Compound & Symmetry & System & Theory & Longest O–neighbour distance in the first coordination sphere [Å] & Dilatation ΔV/V [%] \\
\hline
orthorhombic TaVO5 & Cmmm & P = 6 GPa & r2SCAN meta-GGA & 1.907 & -4.002 \\